DFT results

Pd4Cu (I4/mmm), Ni substituting for Cu, 1 in 5; r2SCAN meta-GGA; spin polarization near the Fermi level -32.77 %; total spin magnetic moment of the cell 7.285 μ_B; largest on-site spin moment 1.163 μ_B
tetragonal MnV2O4 (I41/amd), vanadium-site Pb, 1 in every 8 substituted; PBEsol+U (remark: not the ground state); spin polarization near the Fermi level 99.09 %; total spin magnetic moment of the cell 33 μ_B; largest on-site spin moment 4.583 μ_B
Sc2CoGa (Fm-3m); r2SCAN meta-GGA (remark: not the ground state); spin polarization near the Fermi level 4.23 %; largest on-site spin moment 1.705 μ_B
U2Ni2In (P4/mbm); HSE06 hybrid DFT (remark: doubtful: the average over energy may be far from the value at the Fermi level itself, and can even change the other way); spin polarization near the Fermi level 10.21 %
CeMnNi4 (F-43m), Ce-site Sm, 1 in every 4 substituted; DFT (PBEsol) (remark: doubtful: the run may have ended in a false, metastable or unconverged electronic or spin state); spin polarization near the Fermi level -2.49 %; total spin magnetic moment of the cell 25.29 μ_B
Sc4Ru3Fe (I4/mmm), (100)-oriented surface, d_slab = 11.2 Å; HSE06 hybrid DFT (remark: doubtful); spin polarization near the Fermi level 5.12 %
ζ′-Au5Sn, Au-site Mn (next to 9 Au and 3 Sn), 1 in every 20 substituted; TASK; spin polarization near the Fermi level -8.63 %; largest on-site spin moment 4.437 μ_B
Mg2ZrNi9 (R-3m), Zr-site Hf, 1 in every 4 substituted; r2SCAN meta-GGA (remark: doubtful); spin polarization near the Fermi level -30.72 %; total spin magnetic moment of the cell 9.997 μ_B; largest on-site spin moment 0.339 μ_B